| compound | case | theory | remark | result |
|---|---|---|---|---|
| amorphous Si3N4 slab bearing 4.3 NH2 and 4.3 NH per square nanometer of surface | etch step (*N)2(*NH)SiF + HF(g) + HF(g) → (*N)2SiF2 + *NH2 + HF(g) (HF breaking the Si-N back bond (to *NH), with a second HF as the proton's relay), attack on the 1.70 Å bond of the Si with pre-reaction bonds to F (1.61 Å) and N (1.70, 1.78, 1.82 Å), in a cell of 1.16 nm² | r²SCAN+rVV10 | its edge-sharing tetrahedra may be unusually reactive; one patch of a glass that a learned potential made; one site of one small amorphous model; the path runs on past a lower adduct; the surface is metastable, as it has a lower form | top of the slab's occupied states relative to vacuum at the end of the step, with any evolved gas removed -4.87 eV; vacuum-referenced energy of the slab's lowest unoccupied state after reaction and desorption of any volatile product -1.18 eV; outward dipole difference per cell, μ_final − μ_initial, between the surfaces after and before the step, with any gaseous product desorbed -0.16 e Å |
| α-cristobalite SiO2(101) with a single-silanol density of 4.9 nm⁻² | reaction O-Si(SiCl3)(OH)2* + H2O → O-Si(OH)3* + SiHCl3 (co-reactant's ligand exchange; following O-H* + Si2Cl6 → O-Si(SiCl3)Cl2* + HCl and then O-Si(SiCl3)Cl2* + H2O → O-Si(SiCl3)Cl(OH)* + HCl and then O-Si(SiCl3)Cl(OH)* + H2O → O-Si(SiCl3)(OH)2* + HCl; the grafted Si is bonded to one O of the surface; SiCl3 = trichlorosilyl), 1.63 nm² supercell | r²SCAN+rVV10 | - | vacuum-referenced highest occupied level of the unreacted slab -7.78 eV; slab LUMO energy relative to vacuum before the reaction step -1.67 eV; out-of-plane dipole moment change per cell from the starting surface to the transition state (outward positive) -0.47 e Å; Hirshfeld charge on the reacting O atom in the transition state -0.14 e |
| bare Si0.5Ge0.5(100) with buckled dimers (p(2×2)) | etch step CHF3(g) → CHF2 (on 1 Ge) + F (on 1 Si) (CHF3 breaking its C-F bond), 1.22 nm² surface cell | r²SCAN+rVV10 | its k-points omit Γ, so the gap may be too wide; one random arrangement of the alloy | vacuum-aligned HOMO level of the starting slab -5.29 eV; lowest unoccupied level of the slab relative to the vacuum level before reaction -4.72 eV |
| Ge(111):H (1 H per top Ge) | etch step (*Ge)GeF3 + HF(g) + NH3(g) → *GeH + GeF4(g) + NH3(g) (HF breaking the last Ge-Ge back bond, with NH3 as the proton's relay; once the site has reacted with 2 HF), 1.25 nm² surface cell | r²SCAN+rVV10 | its k-points omit Γ, so the gap may be too wide | vacuum-aligned HOMO level of the starting slab -5.44 eV; lowest unoccupied level of the slab relative to the vacuum level before reaction -3.97 eV |
| 4H-SiC(000-1) surface with each topmost C atom terminated by one H atom | etch step (*Si)CH3 + *Si-H → *Si-*Si + CH4(g) (CH4 leaving, with a neighbour's H; once the site has reacted with 2 H2), 0.98 nm² surface cell | r²SCAN+rVV10 | may include the relief of strain in an etched pit; on the hexagonally stacked one of this polytype's two terraces; other bonds change too | top of the slab's occupied states relative to vacuum at the end of the step, with any evolved gas removed -3.80 eV; vacuum-referenced energy of the slab's lowest unoccupied state after reaction and desorption of any volatile product -1.32 eV; outward dipole difference per cell, μ_final − μ_initial, between the surfaces after and before the step, with any gaseous product desorbed 0.07 e Å |
| non-crystalline Si2N2O with functional groups at areal densities of 1.7 nm⁻² (NH2), 3.4 nm⁻² (OH) and 3.4 nm⁻² (NH) | etch step (*NH)(*O)SiF2 + HCl(g) → (*NH)SiClF2 + *OH (HCl breaking the Si-O back bond; once the site has reacted with 1 HF), reactive Si, pre-reaction bond lengths F 1.58, F 1.60, O 1.62, N 1.68 Å, 1.62 Å bond broken, 1.18 nm² supercell | r²SCAN+rVV10 | one patch of a glass that a learned potential made; one site of one small amorphous model; the surface is metastable, as it has a lower form | vacuum-aligned HOMO level of the starting slab -5.51 eV; lowest unoccupied level of the slab relative to the vacuum level before reaction -1.11 eV |
| (01-12) CrF3 at the fivefold site | 1.27 nm² surface cell | HSE06-D3(BJ)//r²SCAN+rVV10 | - | highest occupied state of the slab relative to the vacuum level -9.53 eV; lowest unoccupied state of the slab, referenced to the vacuum level -5.90 eV |
| Si(100)-(2×1) with a monolayer of hydrogen (one H on every dimerized Si) | reaction Si-H* + Ti(OMe)4 → Si-Ti(OMe)3* + MeOH (ligand exchange on a hydrogen-ended surface), 1.18 nm² supercell | r²SCAN+rVV10 | its k-points omit Γ, so the gap may be too wide | vacuum-referenced highest occupied level of the unreacted slab -5.26 eV; slab LUMO energy relative to vacuum before the reaction step -3.56 eV; highest occupied orbital energy E_HOMO of the reacted slab (vacuum level at zero, any gaseous product desorbed) -4.54 eV |
| hydroxylated monoclinic HfO2(-111), with 2.3 terminal OH and 2.3 bridging OH per nm² | reaction OH* + H2O2 → OOH* + H2O (surface group's replacement), 1.31 nm² cell | r²SCAN+rVV10 | the reference surface relaxed to a lower form; the surface rearranged as it relaxed | vacuum-referenced highest occupied level of the unreacted slab -6.82 eV; slab LUMO energy relative to vacuum before the reaction step -2.01 eV; highest occupied orbital energy E_HOMO of the reacted slab (vacuum level at zero, any gaseous product desorbed) -6.53 eV; E_LUMO − E_vac of the slab after reaction, with any gaseous byproduct removed -1.96 eV |
| NH2- and H-covered (10-10) face of GaN (one NH2 on each topmost gallium, one H on each topmost nitrogen) | etch step *Ga + *NH + HF(g) + H2O(g) → *Ga-F + *NH-H + H2O(g) (HF splitting its H-F bond over Ga and NH, with H2O as the proton's relay), 0.99 nm² surface cell | r²SCAN+rVV10 | - | vacuum-aligned HOMO level of the starting slab -5.09 eV; lowest unoccupied level of the slab relative to the vacuum level before reaction -2.53 eV; change in surface-normal dipole per cell at the TS vs. the pre-reaction surface (outward positive) -0.49 e Å |
| otherwise pristine AlN(10-10) surface | reaction SiH3* → SiH2* + H* (decomposition of an adsorbed fragment; the group's H moves to a surface Al atom that is three or more bonds from its site, and its Si atom bonds to a surface N atom that is two bonds from its site) at two bonded surface atoms (Al-H and N-SiH3), 1.23 nm² supercell | r²SCAN+rVV10 | its k-points omit Γ, so the gap may be too wide | vacuum-referenced highest occupied level of the unreacted slab -5.62 eV; slab LUMO energy relative to vacuum before the reaction step -2.34 eV |
| monolayer MoSe2 | etch step F2(g) → 2 F (together on 1 Se) (F2 breaking its F-F bond), 1.51 nm² surface cell | r²SCAN+rVV10 | its k-points omit Γ, so the gap may be too wide | vacuum-aligned HOMO level of the starting slab -5.63 eV; lowest unoccupied level of the slab relative to the vacuum level before reaction -3.97 eV |
| hydroxylated α-Al2O3(0001) surface bearing 15.3 bridging OH per nm² | reaction O-H* + (O)2Ta(NMe2)3* → (O)3Ta(NMe2)2* + HNMe2 (later ligand exchange; following O-H* + Ta(NMe2)5 → O-Ta(NMe2)4* + HNMe2 and then O-H* + O-Ta(NMe2)4* → (O)2Ta(NMe2)3* + HNMe2; the grafted Ta is bonded to two O and one OH of the surface), 1.37 nm² supercell | r²SCAN+rVV10 | - | vacuum-referenced highest occupied level of the unreacted slab -4.57 eV; slab LUMO energy relative to vacuum before the reaction step -1.33 eV; out-of-plane dipole moment change per cell from the starting surface to the transition state (outward positive) 0.28 e Å |